Calculated properties

## amorphous HfO2 with 6.7 OH/nm², reaction O-H* + Ru(tmm)(CO)3 → O-Ru(CO)3(tmm·H)* (Ru(tmm)(CO)3 = tricarbonyl(trimethylenemethane)ruthenium) at a full inhibitor layer of bis(dimethylamino)dimethylsilane (bound by SiMe2(NMe2)2 + H* → SiC4H12N* + C2H7N; 1.7 per nm²), 1.19 nm² cell
optB88-vdW//r2SCAN+rVV10 results
remark: not checked against measurements; one patch of a glass that a learned potential made
apparent activation energy relative to the separated reactants: 1.44 eV
barrier height measured from the adsorbed state: 2.14 eV
increase in TS energy caused by the inhibitor, relative to the uninhibited surface, each at its best site: 1.18 eV
adsorbed-product state energy with respect to the isolated reactants: 0.91 eV

## amorphous Al2O3 with 7.2 OH/nm², reaction Mo(cht)(CO)3 → Mo(cht)(CO)2* + CO (Mo(cht)(CO)3 = tricarbonyl(cycloheptatriene)molybdenum) at a full inhibitor layer of acetylacetone (enol) (bound by Hacac + OH* → C5H7O2* + H2O; 3.6 per nm²), 1.11 nm² cell
optB88-vdW//r2SCAN+rVV10 results
remark: not checked against measurements; a surface atom is drawn up, over an unknown barrier; an unconfirmed saddle; one patch of a glass that a learned potential made; the slab has a lower form
apparent activation energy relative to the separated reactants: 1.72 eV
barrier height measured from the adsorbed state: 2.57 eV
increase in TS energy caused by the inhibitor, relative to the uninhibited surface, each at its best site: 1.57 eV

## bare W(110), reaction MoCl5 → MoCl4* + Cl* at a full inhibitor layer of aniline (bound by aniline → C6H6N* + ½ H2; 2.0 per nm²), 1.48 nm² cell
r2SCAN+rVV10 results
remark: not checked against measurements; an unconfirmed saddle; other bonds change too
apparent activation energy relative to the separated reactants: -4.89 eV
increase in TS energy caused by the inhibitor, relative to the uninhibited surface, each at its best site: 1.87 eV

## amorphous Si3N4 with 4.3 NH2 and 4.3 NH per nm², carrying the product of N-H* + Ru(EtCp)(dmpd) → N-Ru(EtCp)* + Hdmpd, reaction Ru(EtCp)* + H2 → RuH* + EtCpH, 1.16 nm² cell
ωB97M-V//r2SCAN+rVV10 results
remark: not checked against measurements; a lower path may exist; its edge-sharing tetrahedra may be unusually reactive; one patch of a glass that a learned potential made; the precursor's own reaction is doubtful; the reference surface relaxed to a lower form; the slab has a lower form; the surface rearranged as it relaxed
apparent activation energy relative to the separated reactants: 0.78 eV

## bare Cu(111), reaction Hf(NMe2)4 → C8H23HfN4* + H* (by C-H scission; Hf(NMe2)4 = tetrakis(dimethylamido)hafnium) at a full inhibitor layer of iodoethane (bound by EtI → C2H5* + I*; 2.7 per nm²), less one molecule per cell,, 1.48 nm² cell
r2SCAN+rVV10 results
remark: not checked against measurements; an unconfirmed saddle
apparent activation energy relative to the separated reactants: -0.42 eV
barrier height measured from the adsorbed state: 0.68 eV

## clean Ru(0001) surface, reaction Hf(OtBu)4 → Hf(OtBu)3* + OtBu* (Hf(OtBu)4 = tetrakis(tert-butoxo)hafnium) at a full inhibitor layer of 3-hexyne (bound by hexyne → C6H9* + ½ H2; 3.2 per nm²), 1.57 nm² cell
optB88-vdW//r2SCAN+rVV10 results
remark: not checked against measurements; from a constrained structure, not a true saddle; the inhibitors move aside, over an unknown barrier
apparent activation energy relative to the separated reactants: 4.22 eV
barrier height measured from the adsorbed state: 5.53 eV
increase in TS energy caused by the inhibitor, relative to the uninhibited surface, each at its best site: 6.15 eV

## amorphous SiO2 with 4.1 OH/nm², reaction O-[C6H12BO2]* + MoO2Cl2 → O-MoOCl2(O[C6H12BO2])* at a full inhibitor layer of pinacolborane (bound by HBpin + H* → BC6H12O2* + H2; 2.8 per nm²), 1.45 nm² cell
rev-vdW-DF2//r2SCAN+rVV10 results
remark: not checked against measurements; an unconfirmed saddle; one patch of a glass that a learned potential made; the reference layer relaxed to a lower form; the slab has a lower form
apparent activation energy relative to the separated reactants: 0.72 eV
barrier height measured from the adsorbed state: 1.10 eV

## clean Mo(110) surface, reaction Hf(NMe2)4 → Hf(NMe2)3* + NMe2* (Hf(NMe2)4 = tetrakis(dimethylamido)hafnium) at a full inhibitor layer of butanal (bound by butanal → C4H7O* + ½ H2; 5.9 per nm²), less one molecule per cell,, 1.54 nm² cell
r2SCAN+rVV10 results
remark: not checked against measurements; from a constrained structure, not a true saddle
apparent activation energy relative to the separated reactants: 4.03 eV
barrier height measured from the adsorbed state: 4.80 eV
increase in TS energy caused by the inhibitor, relative to the uninhibited surface, each at its best site: 7.23 eV

## amorphous SiOCN (hydrogen content 11 at.%, cell composition Si40O40N18C10H14), reaction Si-N + HCl → Si-Cl + H-N of one molecule with one Si-N bond, at one 1.72 Å bond picked for a low transition state, with the attacked Si bonded to 1 O and 3 N, and the leaving N to 1 H and 2 Si at angles of 116° and 116° to the bond
PBE0-D3(BJ) on r2SCAN+rVV10 geometries results
remark: barely checked against measurements; the glass is a bond-switching model; probably about 0.2 eV too low, to judge by coupled cluster on molecules; the highest of 2 saddles; the attacked bond doesn't fully break
TS energy (relative to the isolated molecule and bare glass): -0.49 eV
E_act with respect to the molecule's most favorable state next to the bond: 0.08 eV

## MgSiO3 (amorphous), reaction Si-O + HF → Si-F + H-O of one molecule with one Si-O bond, at one 1.62 Å bond picked as typical, with the attacked Si bonded to 4 O, and the leaving O to 1 Si and 2 Mg at angles of 98° and 130° to the bond
rev-vdW-DF2 on r2SCAN+rVV10 geometries results
remark: barely checked against measurements; a learned potential made the glass; other bonds change too; probably about 0.2 eV too low, to judge by coupled cluster on molecules; the search is unsure in glasses with a metal; the highest of 2 saddles
TS energy (relative to the isolated molecule and bare glass): 1.47 eV

## bare (001) face of TiSi2 in the C54 structure (Strukturbericht notation), reaction MoCl5 → MoCl4* + Cl* at a full inhibitor layer of trimethoxy(propyl)silane (bound by Si(nPr)(OMe)3 → SiC5H13O2* + CH3O*; 1.3 per nm²), 1.57 nm² cell
optB88-vdW//r2SCAN+rVV10 results
remark: not checked against measurements; an unconfirmed saddle; other bonds change too; the inhibitors move aside, over an unknown barrier; the slab has a lower form
apparent activation energy relative to the separated reactants: -4.99 eV
barrier height measured from the adsorbed state: 0.05 eV
increase in TS energy caused by the inhibitor, relative to the uninhibited surface, each at its best site: 1.81 eV

## w-CoO(0001) with a bridging OH density of 5.7 × 10¹⁴ cm⁻² (Co native oxide model), reaction [C2H3O2]* + MoO2Cl2 → Cl* + [C2H3O2]MoO2Cl* at a full inhibitor layer of acetic acid (bound by AcOH + OH* → C2H3O2* + H2O; 5.7 per nm²), less one molecule per cell,, 1.40 nm² cell
rev-vdW-DF2//r2SCAN+rVV10 results
remark: not checked against measurements; from a constrained structure, not a true saddle; this method nearly closes the oxide's gap
apparent activation energy relative to the separated reactants: -0.12 eV
barrier height measured from the adsorbed state: 1.50 eV